Computed values

Al8Cu4Y [I4/mmm, No. 139] was studied in r2SCAN, where its calculated band-gap energy equals 0.00 eV.
MgAs2 [I4122] was studied in HSE06, where its calculated band-gap energy equals 1.49 eV.
Mg2Al2Te2S3 [P-3m1] was studied in HSE06, where its calculated band-gap energy equals 3.08 eV.
RbCO2F [P21/m] was studied in HSE06, where its calculated band-gap energy equals 7.00 eV.
Within HSE06, ordered LiIn0.5Al0.5Te2 [I-4, No. 82] is found to have a calculated band-gap energy of 2.58 eV.
Within r2SCAN, Ti3SbN [Pm-3m] is found to have a calculated band-gap energy of 0.00 eV.
TaLi5O5 [C2/m, No. 12] was studied in DD-RSH-CAM with spin-orbit coupling, where its calculated band-gap energy equals 7.27 eV.
ordered CdTe0.2S0.8 [I-4, No. 82] was studied in GW (G0W0 from HSE06), where its calculated band-gap energy equals 2.34 eV. In experiments on CdTe0.2S0.8 (alloy), the optical gap is 2.0 eV (film, direct allowed transition, Tauc plot).